Calculated properties

Within PBEsol, orthorhombic Sr₂Cu₃S₄O (space group Imm2) is found to have an E_form of -0.96 eV per atom.